DFT results

- TaMn2Ge (I4/mmm): DFT (r2SCAN) imaginary part of the dielectric constant due to interband transitions at 3 eV 15, imaginary part of the dielectric constant due to interband transitions at 5 eV 10
- In2Sr3Si2 (Immm): DFT (r2SCAN) imaginary part of the dielectric constant due to interband transitions at 0.5 eV 6.8, imaginary part of the dielectric constant due to interband transitions at 0.75 eV 7.9, imaginary part of the dielectric constant due to interband transitions at 1 eV 11, imaginary part of the dielectric constant due to interband transitions at 1.25 eV 9.8, imaginary part of the dielectric constant due to interband transitions at 1.5 eV 11, imaginary part of the dielectric constant due to interband transitions at 2 eV 12
- PdLa5Se4 (I4/mmm): r²SCAN+rVV10 imaginary part of the dielectric constant due to interband transitions at 3 eV 4.1, imaginary part of the dielectric constant due to interband transitions at 5 eV 7.4
- SrSc4O6 (Cmcm): DFT (r2SCAN) imaginary part of the dielectric constant due to interband transitions at 0.5 eV 17, imaginary part of the dielectric constant due to interband transitions at 0.75 eV 7.4, imaginary part of the dielectric constant due to interband transitions at 1 eV 8.4, imaginary part of the dielectric constant due to interband transitions at 1.25 eV 7.2, imaginary part of the dielectric constant due to interband transitions at 1.5 eV 5.5, imaginary part of the dielectric constant due to interband transitions at 2 eV 2.4
- Cu2AgZn2Ga2 (C2/m): DFT (r2SCAN) imaginary part of the dielectric constant due to interband transitions at 0.5 eV 118, imaginary part of the dielectric constant due to interband transitions at 0.75 eV 78, imaginary part of the dielectric constant due to interband transitions at 1 eV 43, imaginary part of the dielectric constant due to interband transitions at 1.25 eV 31, imaginary part of the dielectric constant due to interband transitions at 1.5 eV 20, imaginary part of the dielectric constant due to interband transitions at 2 eV 16
- In5Pd2Hf4 (P2/m): DFT (r2SCAN) imaginary part of the dielectric constant due to interband transitions at 0.5 eV 70, imaginary part of the dielectric constant due to interband transitions at 0.75 eV 43, imaginary part of the dielectric constant due to interband transitions at 1 eV 34, imaginary part of the dielectric constant due to interband transitions at 1.25 eV 29, imaginary part of the dielectric constant due to interband transitions at 1.5 eV 30, imaginary part of the dielectric constant due to interband transitions at 2 eV 23
- La3Ge3Br2 (C2/m): r²SCAN+rVV10 imaginary part of the dielectric constant due to interband transitions at 3 eV 11, imaginary part of the dielectric constant due to interband transitions at 5 eV 6.8
- SnInPt2 (P-6m2): DFT (r2SCAN) imaginary part of the dielectric constant due to interband transitions at 3 eV 9.7, imaginary part of the dielectric constant due to interband transitions at 5 eV 8.6